{"formula": "InZr4S8", "sg": "R-3m", "xc": "r2SCAN", "formation energy [eV/atom]": -1.7}
{"formula": "ordered BeSiAs1.5P0.5", "sg": "C2", "xc": "HSE06", "formation energy [eV/atom]": -0.3}
{"formula": "Ra3Ti2O7", "sg": "Fmm2", "xc": "HSE06", "calculated band gap [eV]": 4.4}
{"formula": "wurtzite-derived Mg2SbN3 (110) surface", "xc": "r2SCAN", "surface energy [J/m2]": 1.8}
{"formula": "La2Pd2O5", "sg": "P4_2/m", "xc": "HSE06", "calculated least direct gap [eV]": 2.96, "calculated band gap with spin-orbit coupling [eV]": 2.84}
{"formula": "Lu3Co2Si3", "sg": "Cmcm", "xc": "r2SCAN", "bulk modulus [GPa]": 116}
{"formula": "Y16Mo15O48Te", "sg": "P-1", "xc": "r2SCAN+U", "volume [Å³/atom]": 13}
{"formula": "Mo7(AsF6)F42", "sg": "Immm", "xc": "HSE06+D3", "remark": "the magnetic order is undecided", "net magnetic moment [μB/atom]": 0.0}
{"formula": "La3Al", "sg": "Pm-3m", "case": "(100) surface", "xc": "r2SCAN", "surface energy [J/m2]": 0.8}
{"formula": "TiV4W (100) surface", "sg": "F-43m", "xc": "r2SCAN", "work function [eV]": 3.7}
{"formula": "LaTiO2N (LTON)", "sg": "I2_12_12_1", "xc": "HSE06 with spin-orbit coupling where it matters, over all directions", "mean electron effective mass [m_e]": 0.75}
{"formula": "rucklidgeite (PbBi2Te4)", "sg": "R-3m", "xc": "r2SCAN+rVV10", "density [g/cm³]": 7.75, "energy above competing phases [meV/atom]": -2, "cohesive energy [eV/atom]": 2.91, "measured": "density 7.92 g/cm³ (trigonal)"}
{"formula": "CaCr4C4", "sg": "I4/m", "xc": "revTPSS", "formation energy [eV/atom]": -0.1}
{"formula": "Fe3Co4Ge2", "sg": "P-3m1", "xc": "r2SCAN", "largest atomic moment [μB]": 3.06, "magnetisation [T]": 1.62, "size of the spin polarisation at Fermi level [%]": 41, "lead of parallel spins over the best other order [meV per magnetic atom]": 104}
{"formula": "ilmenite-type manganese metastannate (0001) surface", "xc": "the study of adsorption in HSE06 (starting from r2SCAN's structures)", "adsorption energy of OH by HSE06 [eV]": 0.79}
{"formula": "Li2SrSnSe4", "sg": "I-42m", "xc": "r2SCAN", "volume [Å³/atom]": 26}